cubic Bi2Pd (Fm-3m, cubic) was studied in MS-B86bl, where its density of states within about 0.4 eV of the Fermi level equals 0.381 states/eV per atom.

Within hybrid DFT (HSE06), the Pb_Sb defect (site 1 of 3) in orthorhombic Au5Sb3 (Pmm2, orthorhombic) (on 1 of 12 sublattice sites) (remark: doubtful) is found to have a density of states within about 0.4 eV of the Fermi level of 0.284 states/eV per atom.

The Sb_Ge defect (next to 3 Ge and 1 Sn) in monoclinic Sn3Ge2 (Cm, monoclinic) (on 1 of 12 sublattice sites) was studied in DFT-PBEsol, where its density of states within about 0.4 eV of the Fermi level equals 0.150 states/eV per atom.

The Au_Ir defect in tetragonal IrPt2Ni9 (P4/mmm, tetragonal) (on 1 of 4 sublattice sites) was studied in DFT (r2SCAN), where its density of states within about 0.4 eV of the Fermi level equals 1.117 states/eV per atom, its spin polarisation near the Fermi level equals -66.49 % and its largest spin moment on one atom equals 0.992 μB.

6R-TaS2 (R3m) was studied in DFT (r2SCAN), where its density of states within about 0.4 eV of the Fermi level equals 0.503 states/eV per atom.

Ga substituting for In in HfRuRhIn (F-43m) (1 in 8) was studied in optPBE-vdW, where its density of states within about 0.4 eV of the Fermi level equals 0.197 states/eV per atom.

ScFeC2 (P4/nmm) was studied in GAM, where its density of states within about 0.4 eV of the Fermi level equals 0.472 states/eV per atom, its spin polarisation near the Fermi level equals -49.56 % and its largest spin moment on one atom equals 1.324 μB.

Within SG4, Ni5Al3 (Cmmm) is found to have a density of states within about 0.4 eV of the Fermi level of 0.458 states/eV per atom.

trigonal Ba2CaRuFe2O9 (P-3m1, trigonal) was studied in hybrid DFT (HSE06), where its density of states within about 0.4 eV of the Fermi level equals 0.077 states/eV per atom, its spin polarisation near the Fermi level equals 98.46 % and its largest spin moment on one atom equals 3.904 μB.

Within HSEsol, the Ag_Zn defect (site 1 of 3) in tetragonal Ca2PdZn4Si3 (P-4m2, tetragonal) (on 1 of 12 sublattice sites) is found to have a density of states within about 0.4 eV of the Fermi level of 0.269 states/eV per atom.

Within HISS, the Ga_B defect in rhombohedral molybdenum triboride (R-3m, rhombohedral) (on 1 of 24 sublattice sites) is found to have a density of states within about 0.4 eV of the Fermi level of 0.087 states/eV per atom.

Within hybrid DFT (HSE06), Cd substituting for Cu in TiNiCuZn (F-43m) (1 in 8) is found to have a density of states within about 0.4 eV of the Fermi level of 0.555 states/eV per atom.